First-principles data

YMoN3 [No. 11] was studied in DFT (PBEsol), where its incompressibility equals 133 GPa.
Within MACE-MPA-0 (machine-learned potential), Ca3Ni2Sn4 [No. 12] is found to have an incompressibility of 45 GPa.
Ti6GaN [No. 148] was studied in PET-MAD-S 1.6 (machine-learned potential), where its incompressibility equals 122 GPa.
Within PET-MAD-S 1.6 (machine-learned potential), Sc8TaSbS4 [No. 38] is found to have an incompressibility of 77 GPa.
Within DFT (PBEsol), WRu3Si2 [No. 123] is found to have an incompressibility of 301 GPa.
CaAgO2 [No. 12] was studied in DFT (PBEsol), where its incompressibility equals 105 GPa.
ZrCo2Ni4 [No. 139] was studied in PET-OMat-S (machine-learned potential), where its incompressibility equals 178 GPa.
Hf2Ni4ZnAl [P-3m1] was studied in DFT (PBEsol), where its incompressibility equals 169 GPa.
BeSiAs2 [No. 31] was studied in SOGGA11, where its incompressibility equals 84 GPa.
Co2Pt3Ni4 [C2/m] was studied in EAM (force field), where its incompressibility equals 203 GPa.
K2SrZn2Se2S2 [No. 8] was studied in SevenNet-0+D3(BJ) (machine-learned potential), where its incompressibility equals 27 GPa.
Within DFT (PBEsol), La4As3N [No. 221] is found to have an incompressibility of 78 GPa.
Within DFT (r2SCAN), TaW2 [No. 11] is found to have an incompressibility of 278 GPa.
Within PET-OMAD-S (machine-learned potential), V2W2B3C [No. 8] is found to have an incompressibility of 309 GPa.
Within DFT (PBEsol), Ca3FeN3 [No. 63] is found to have an incompressibility of 88 GPa.
Within DFT (PBEsol), SrPtH4 [No. 71] is found to have an incompressibility of 44 GPa.
Within PET-OMAD-S (machine-learned potential), MgHf5N6 [No. 12] is found to have an incompressibility of 231 GPa.
Within PET-OMAD-S (machine-learned potential), Ba2CaB2S6 [No. 12] is found to have an incompressibility of 41 GPa.
Within PET-OMAD-S (machine-learned potential), ZrRhAu [I4mm] is found to have an incompressibility of 163 GPa.
BaMgS2O8 [No. 148] was studied in DFT (r2SCAN), where its incompressibility equals 60 GPa.
ZrNiGe half-Heusler was studied in MACE-MPA-0+D3(BJ) (machine-learned potential), where its incompressibility equals 163 GPa.
Within DFT (PBEsol), ordered MgGeSb0.5AsP0.5 [No. 5] is found to have an incompressibility of 56 GPa.
Hf6SnC [No. 148] was studied in DFT (PBEsol), where its incompressibility equals 127 GPa.
Ag3PTe4 [Pmn21] was studied in DFT (PBEsol), where its incompressibility equals 45 GPa.
Within SevenNet-l3i5 (machine-learned potential), Sr2Pt2Sn [No. 15] is found to have an incompressibility of 59 GPa.
Ti2Co3NiAl10 [No. 38] was studied in MACE-MPA-0 (machine-learned potential), where its incompressibility equals 129 GPa.
Within SevenNet-0+D3(BJ) (machine-learned potential), NbV3O10 [No. 1] is found to have an incompressibility of 94 GPa.
ordered NaInAs0.5P0.5 [No. 2] was studied in DFT (PBEsol), where its incompressibility equals 32 GPa.
Within DFT (r2SCAN), Ir5Rh4Co [No. 123] (remark: doubtful) is found to have an incompressibility of 316 GPa.
Within DFT (r2SCAN), CaBiO3 [No. 148] is found to have an incompressibility of 115 GPa.
YBiSb4O8BrCl [I4mm] was studied in DFT (PBEsol), where its incompressibility equals 80 GPa.
Ti4Ga5Sn [P4/m] was studied in DFT (PBEsol), where its incompressibility equals 116 GPa.